DFT results

| crystal | space group | case | theory | longest Si bond length in the first coordination shell [Å] | average strain perpendicular to the loading direction [%] |
|---|---|---|---|---|---|
| monoclinic SnSiO4 | P2 | uniaxial strain ∥ [010]: -4.5% | GGA-PBEsol | 1.648 | 0.917 |